Simulation summary

rev-vdW-DF2//r2SCAN+rVV10 run on β-Si₃N₄(0001) surface terminated with 6.0 OH nm⁻² and 6.0 NH nm⁻², reaction N-H* + RuCp2 → N-Ru(C5H5)* + CpH (RuCp2 = bis(cyclopentadienyl)ruthenium), lateral cell area: 1.50 nm² (remark: r2SCAN+rVV10 missed its lab check on barriers; a higher saddle may lie on the way; a lower path may exist; a structure isn't fully relaxed; the slab has a lower form) finished: surface reaction barrier starting from the adsorbed state = 2.75 eV, apparent activation energy relative to the separated reactants = 2.20 eV
rev-vdW-DF2 run on TaI₂(a) → TaI(a) + I(a) on the Al-terminated (110) face of Al₃Ta (remark: this method puts whole depositions too far uphill) finished: reaction energy relative to isolated adsorbed species, without coadsorbate interactions = 0.52 eV
r2SCAN on PBEsol geometries run on Ru (space group P6₃/mmc), interstitial O at the basal ⟨a⟩ edge dislocation, b = 1/3⟨11-20⟩, ξ ∥ ⟨1-100⟩, gliding on (0001), periodic images of the defect 9.3 Å apart along the line (remark: this method missed its lab check in other metals) finished: segregation energy to the dislocation, sign chosen so that positive means attraction = 2.64 eV
rev-vdW-DF2 run on Mo(CH₃)Cl₃ on Mo(110) (remark: this method missed its lab check; a bond is so stretched that an adsorbate may be little more than its pieces) finished: formation energy taking Mo(s), CH₄(g), HCl(g) and H₂(g) as the reference states = -4.27 eV
optB88-vdW//rev-vdW-DF2 run on the reaction Ir(EtCp)(cod)* → Ir(cyclo[C(CHCH3)CHCHCHCH])(cod)* + H* on Ir(111) precovered with 5.0 O per nm², 1.61 nm² cell, cod: 1,5-cyclooctadiene (remark: the same calculation in rev-vdW-DF2 missed its lab check on clean surfaces' barriers; any barrier to entering the layer is left out) finished: ETS relative to the gas-phase reactant = -0.64 eV
binary-encounter-Bethe (BEB) theory on Hartree-Fock orbitals with an ωB97M-V threshold run on gaseous BHEt, name: ethylhydridoboron (remark: not checked against measurements) finished: total cross section for ionization by electron impact at 50 eV = 7.77 Å², total cross section for ionization by electron impact at 70 eV = 8.12 Å², total cross section for ionization by electron impact at 100 eV = 7.80 Å², total cross section for ionization by electron impact at 200 eV = 6.05 Å², total cross section for ionization by electron impact at 500 eV = 3.49 Å², total cross section for ionization by electron impact at 1000 eV = 2.10 Å²
a collision-limit estimate on PBE0-D3(BJ) run on the gas-phase reaction InH2Me → InH2 + Me (remark: not checked against measurements) finished: maximum possible log10 k∞ at 200 °C, k∞ in s⁻¹ = -11.4, maximum possible log10 k∞ at 300 °C, k∞ in s⁻¹ = -6.4, maximum possible log10 k∞ at 400 °C, k∞ in s⁻¹ = -2.9
LAK ΔSCF on r2SCAN geometries run on amorphous multicomponent oxide with In, Ga and Zn cations in a mole ratio of 1:4:1, In atom (with a share of the trapped electrons; neighbours O at 2.10, 2.12, 2.16 and 2.35 Å; nearest metal Ga at 2.74 Å; 1.77 Å from the defect) at an O vacancy holding one H (charge -1; as H on metal; the missing O was bonded to 1 In and 2 Ga; nearest metals Ga at 1.7 Å, In at 1.8 Å, Ga at 2.3 Å, Ga at 3.2 Å and Ga at 3.3 Å) (remark: not checked against measurements; a learned potential made the glass; metals trap two of the electrons, and in HSE06 such forms are almost never as stable as charge +1; without the cell's charged background, about 0.2 eV higher per unit of positive charge) finished: ΔBE(In 3d) relative to the In mean in the defect-free film = -0.49 eV
HSE06 hybrid DFT run on low quartz (SiO₂), silver interstitial defect, ground-state configuration in each charge state (remark: the supercell may bias an open shell's anisotropy; not checked against measurements) finished: thermodynamic transition level ε(+2/+1) relative to the valence band maximum at a hydrostatic volumetric strain of -1.5% = 0.145 eV, thermodynamic transition level ε(+2/+1) relative to the valence band maximum at a hydrostatic volumetric strain of +1.5% = 0.067 eV, ε(+2/+1) − E_VBM at -2% biaxial (001) strain = 0.199 eV, ε(+2/+1) − E_VBM at +2% biaxial (001) strain = 0.006 eV, CTL (+2/+1) from the valence band edge at -1% strain, [100] uniaxial loading, most favourable orientation = 0.130 eV, CTL (+2/+1) from the valence band edge at +1% strain, [100] uniaxial loading, most favourable orientation = 0.071 eV
r2SCAN+rVV10 run on CF₄(ads) on bare monoclinic-phase HfO₂(1̄11), molecular adsorption, coverage 0.76 nm⁻² finished: minimum F-Hf distance between adsorbate F and surface Hf = 2.62 Å, largest change in C–F bond distance upon adsorption = 0.021 Å
RPBE run on Ni (space group Fm3̄m), C trapped at a vacancy, ferromagnetic, equilibrium vacancy concentration, CH₄ and H₂ at 1 bar each, assuming no compound formation (remark: not checked against measurements) finished: log10 of the carbon solubility (atoms per host atom) at 100 °C = -33.5, log10 of the carbon solubility (atoms per host atom) at 400 °C = -15.9, log10 of the carbon solubility (atoms per host atom) at 800 °C = -7.5
r2SCAN meta-GGA run on monoclinic HfO₂(010) film with Mo(110) top and bottom electrodes and 5.6 × 10¹⁴ cm⁻² of extra oxygen, Mo atom (bonded to 14 Mo at 2.67 to 3.20 Å; 4.4 Å into the electrode from the electrode's outer plane) in a stack (remark: one small model of the interface) finished: ground-state net Bader charge on the molybdenum atom = -0.01 e
ωB97M-V//ωB97X-D3(BJ) run on gaseous Co(tBu-dad)⁻, anion of: (1,4-di-tert-butyl-1,4-diazabutadiene)cobalt (remark: a ground state's spin is unsure) finished: lowest-energy spin multiplicity = 5
rev-vdW-DF2 run on the reaction C2H5* → C2H4* + H* on Si-terminated tetragonal MoSi2(112) (remark: this method missed its lab check) finished: forward barrier Ea,fwd, referenced to the adsorbed reactant = 1.82 eV
LAK on r2SCAN geometries run on amorphous multicomponent oxide with In, Ga and Zn cations in a mole ratio of 1:3:2, O atom (neighbours Zn at 1.90 Å (which has 4 O), Zn at 1.90 Å (5 O), Zn at 1.98 Å (4 O), Ga at 2.26 Å (5 O); 3.98 Å from the defect) with the most spin in its sphere at interstitial H (charge 0; as H on metal; nearest metals Zn at 1.6 Å, In at 2.2 Å, Ga at 2.5 Å, Ga at 3.1 Å and Ga at 3.2 Å) (remark: a learned potential made the glass; the structure isn't a minimum in HSE06; this form is never the stable one in HSE06) finished: s contribution to the local spin moment in the PAW sphere = 0.004 electrons, p-orbital spin population in the atom's PAW sphere = 0.167 electrons
DD-RSH-CAM run on cubic AlP, zirconium atom occupying an aluminum lattice site finished: r_min(Zr–P), charge state q = +1 = 2.49 Å, off-center displacement of Zr (charge state +1) = 0.12 Å
transition-state theory on optB88-vdW//r2SCAN+rVV10 run on clean (100) surface of TiN, tricarbonyl(2,3-dimethylbutadiene)ruthenium adsorbed on a full inhibitor layer of acetic acid (bound by AcOH → C2H3O2* + ½ H2; 5.6 per nm²), less one molecule per cell,, in-plane cell area 1.78 nm², pressure of the gas 10 Pa (remark: not checked against measurements; with estimated vibrations) finished: log10 of the equilibrium fractional coverage by the intact molecule at 250 °C, ignoring reactions = -3.3
optB88-vdW//rev-vdW-DF2 run on elementary step CH₃C(N)NC(CH₂)CH₂O* + * → CH₃C(N)NC(CH₂)CHO* + H* on Cu(111) (remark: not checked against measurements) finished: reaction energy relative to isolated adsorbed species, without coadsorbate interactions = 0.48 eV
PBEsol (partly with r2SCAN force constants) + T-matrix run on zinc-blende GaAs (space group F4̄3m), fluorine interstitial defect, defect charge of -1 (remark: not checked against measurements; the defect's scattering is probably a little low; a weak resonance can come from the cell's size) finished: phonon frequency at the scattering resonance = 1.2 THz
PBE0-D3(BJ)//ωB97X-D3(BJ) run on gas-phase dissociative electron attachment e⁻ + AlH2(iPr) → AlH(iPr) + H⁻ (remark: not checked against measurements) finished: thermochemical onset at 0 K = 2.76 eV
r2SCAN + SOC + Boltzmann transport with a constant mean free path run on monoclinic Nb6C5 (space group C2/m), r2SCAN structure, axes c < a < b (remark: the same calculation in r2SCAN missed its lab check) finished: directionally averaged low-field Hall coefficient R0 at T = 295 K = -2.82 ×10⁻¹⁰ m³/C
LAK on r2SCAN geometries run on non-crystalline In-Ga oxide of metal composition In:Ga = 2:1, In atom (bonded to 5 O; to 6 O without the defect; 2.49 Å from the defect) at interstitial H (charge +1; as a hydroxyl; nearest metals In at 2.5 Å, In at 2.6 Å, Ga at 2.6 Å, In at 2.6 Å and In at 2.7 Å) (remark: such values missed their lab check, which had only other elements; a learned potential made the glass) finished: indium-115 quadrupolar coupling C_Q = 214 MHz
ωB97M-V//ωB97X-D3(BJ) run on gas-phase dissociation Ti(vinyl)4⁻ → Ti(vinyl)3⁻ (rearranged) + C2H3 (remark: not checked against measurements; a ground state's spin is unsure) finished: dissociation energy at 0 K = 3.28 eV
r2SCAN with semicore states run on a-InGaZnO₄ at a low density of 5.24 g/cm³, Ga atom (bonded to 4 O at 1.80 to 1.96 Å), quenched, defect-free, sample ID 6 (remark: such values missed their lab check; a learned potential made the glass) finished: C_Q(⁷¹Ga) = -26.8 MHz
harmonic transition-state theory on r2SCAN+rVV10//rev-vdW-DF2 run on reaction Al(CH3CH(CH2)CH3)I2* → Al(CH3CH(CH2)CH3)I* + I* on Al-terminated θ-CuAl2(001) (remark: the same calculation in rev-vdW-DF2 missed its lab check on barriers) finished: base-10 logarithm of the forward reaction rate constant in s⁻¹ at 200 °C = 10.6, base-10 logarithm of the forward reaction rate constant in s⁻¹ at 300 °C = 11.0, base-10 logarithm of the forward reaction rate constant in s⁻¹ at 400 °C = 11.3, log10 kb (s⁻¹ per site, unit coverages) at 300 °C = 10.2, log10 of the reactive sticking probability at 300 °C = 0.0
r2SCAN-D4/SMD//B3LYP-D4 with no outer waters run on [CrF₅(H₂O)]²⁻(aq) + F⁻(aq) ⇌ [CrF₆]³⁻(aq) + H₂O (remark: the same calculation in ωB97M-V/SMD missed its lab check; the method's mean absolute error on like measurements is 8.8 log units) finished: log10 of the complex formation constant at 25 °C = 7.3
ωB97X-D3(BJ) run on transition state of the gas-phase ligand exchange Ru(CH3)Cp(CO)2 + SiH2Cl2 → RuCpCl(CO)2 + SiH2ClCH3, on the singlet surface finished: Si···C separation in the nascent bond = 1.88 Å, Mayer bond order (MBO) of the Si–C bond being formed = 1.04
PBEsol on HSE06 geometries run on monoclinic Ga₂O₃, copper atom occupying a gallium lattice site, charge +1, spin 3/2, on the Ga site with 6 O at a mean 2.00 Å, about Cs symmetry, nucleus: Cu with 6 O at 1.94 to 2.03 Å, part of the defect and with the most spin (remark: transition-metal guests' couplings missed their lab check; not a gapped ground state in this method; the orbital term is left out, and may be large) finished: ⁶³Cu anisotropic HFCC T with A∥ = A_iso + 2T = -7.57 MHz
r2SCAN+rVV10 run on wurtzite Al0.75Sc0.25N with Zn on 6.25% of the cation sites and compensating vacancies on 2.08% of the N sites, stress-free, one quasi-random Al33Sc12Zn3N47 cell finished: effective CN of Al = 3.9, average bond length of Al = 1.897 Å, effective CN of Sc = 4.0, average bond length of Sc = 2.075 Å, effective CN of Zn = 3.3, average bond length of Zn = 1.987 Å
HSE06 (relaxed in HSE06) run on F-for-O substitution in amorphous Ga-Zn oxide with 1 Ga to every 5 Zn, oxygen site, original nearest neighbors: Ga 1.87 Å, Zn 2.02 Å, Zn 2.03 Å, Zn 2.12 Å (remark: a learned potential made the glass; not checked against measurements; one site in one model) finished: energy change on filling the oxygen vacancy from ½F₂ (charge 0 before and +1 after, Fermi level at the conduction band edge, negative if favourable) = -4.37 eV, energy change on filling the oxygen vacancy from ½F₂ (charge +2 before and +1 after, Fermi level at the conduction band edge, negative if favourable) = -4.48 eV
r2SCAN meta-GGA run on amorphous multicomponent oxide with In, Ga and Zn cations in a mole ratio of 1:3:6, Zn atom (bonded to 4 O; to 5 O without the defect; 2.88 Å from the defect) at interstitial H (charge -1; as H on metal; nearest metals Zn at 1.6 Å, Zn at 1.7 Å, Ga at 2.3 Å, Zn at 2.9 Å and Zn at 3.0 Å) (remark: not checked against measurements; a learned potential made the glass; usually not the lowest form at this charge; without the cell's charged background, about 0.2 eV higher per unit of positive charge; with the core hole its sign may differ) finished: initial-state zinc 1s core-electron binding energy minus its mean value in the film without defects = -0.22 eV, initial-state contribution to the Zn 1s binding energy shift, referenced to the same atom with no defect present = 0.32 eV
r2SCAN+rVV10//rev-vdW-DF2 run on surface reaction TiBr₄* + AlI₂* → AlBrI₂* + TiBr₃* on the Al-terminated γ-TiAl(110) surface (remark: the same calculation in rev-vdW-DF2 missed its lab check; the energy of spin polarization is rev-vdW-DF2's; the slab's lower magnetic state isn't used; further bonds break past the saddle) finished: E_act vs. separately adsorbed reactants = 0.32 eV